DFT results

compound, symmetry, system, method, result
MgCu3S3Te, P3m1, -, PET-OMat-S (machine-learned potential), shear modulus (Hill average) 12.29 GPa; Young's modulus (Hill average) 34.64 GPa; elastic constant C11 82.42 GPa; elastic constant C12 58.49 GPa; elastic constant C13 48.48 GPa; elastic constant C33 100.9 GPa
MgNbOsAl, F-43m, -, LDA, shear modulus (Hill average) 83.24 GPa; Young's modulus (Hill average) 217.9 GPa; elastic constant C11 247.6 GPa; elastic constant C12 161.1 GPa; elastic constant C44 128.7 GPa
Ru2Ta2C3, C2/m, at the lattice parameters of Cr2Ta2C3, MACE-MPA-0 (machine-learned potential), shear modulus (Hill average) 145.3 GPa; Young's modulus (Hill average) 394.9 GPa; Poisson's ratio (Hill average) 0.359; longitudinal speed of sound in a polycrystal 7.005 km/s; transverse speed of sound in a polycrystal 3.285 km/s; elastic Debye temperature 501.6 K
IrCo6Pt, P-6m2, -, MACE-MPA-0 (machine-learned potential), shear modulus (Hill average) 106.9 GPa; Young's modulus (Hill average) 276.6 GPa; elastic constant C11 381.8 GPa; elastic constant C12 165.3 GPa; elastic constant C13 126.3 GPa; elastic constant C33 413.8 GPa
V2MnAl, P4_2/mmc, -, PET-OMat-S (machine-learned potential), shear modulus (Hill average) 69.38 GPa; Young's modulus (Hill average) 181.9 GPa; elastic constant C11 250.4 GPa; elastic constant C12 122.5 GPa; elastic constant C13 95.38 GPa; elastic constant C33 319.9 GPa
CaMgSb2, I4/mmm, -, PBEsol, shear modulus (Hill average) 29.08 GPa; Young's modulus (Hill average) 70.33 GPa; elastic constant C11 90.27 GPa; elastic constant C12 35.04 GPa; elastic constant C13 16.03 GPa; elastic constant C33 60.97 GPa
BaSrHgSn, F-43m, -, PBEsol, shear modulus (Hill average) 20.69 GPa; Young's modulus (Hill average) 51.13 GPa; elastic constant C11 55.45 GPa; elastic constant C12 20.62 GPa; elastic constant C44 23.22 GPa; Poisson's ratio (Hill average) 0.236
Fe6CoNi3, P4mm, -, SevenNet-l3i5 (machine-learned potential), shear modulus (Hill average) 71.04 GPa; Young's modulus (Hill average) 169.9 GPa; elastic constant C11 222.7 GPa; elastic constant C12 6.51 GPa; elastic constant C13 63.09 GPa; elastic constant C33 132.8 GPa
Co2Cu4Al, C2/m, -, PET-OMat-S (machine-learned potential), shear modulus (Hill average) 56.90 GPa; Young's modulus (Hill average) 151.1 GPa; Poisson's ratio (Hill average) 0.327; longitudinal speed of sound in a polycrystal 5.248 km/s; transverse speed of sound in a polycrystal 2.658 km/s; elastic Debye temperature 390.2 K
Zr8Zn2GaPd, P422, -, PET-OMat-S (machine-learned potential), shear modulus (Hill average) 24.49 GPa; Young's modulus (Hill average) 67.79 GPa; elastic constant C11 135.4 GPa; elastic constant C12 74.11 GPa; elastic constant C13 79.12 GPa; elastic constant C33 141.0 GPa
Pd4Ni3Ga, I4/mmm, -, MACE-MPA-0 (machine-learned potential), shear modulus (Hill average) 65.13 GPa; Young's modulus (Hill average) 172.8 GPa; elastic constant C11 227.4 GPa; elastic constant C12 121.9 GPa; elastic constant C13 146.2 GPa; elastic constant C33 208.9 GPa
Pt8Li, I4/mmm, at the lattice parameters of Pt8Cu, MACE-MPA-0 (machine-learned potential), shear modulus (Hill average) 67.37 GPa; Young's modulus (Hill average) 182.5 GPa; elastic constant C11 311.8 GPa; elastic constant C12 144.0 GPa; elastic constant C13 178.2 GPa; elastic constant C33 261.8 GPa